ZrNiB4 [P-62m]; GGA-PBE; average volume per atom 9.2 Å³/atom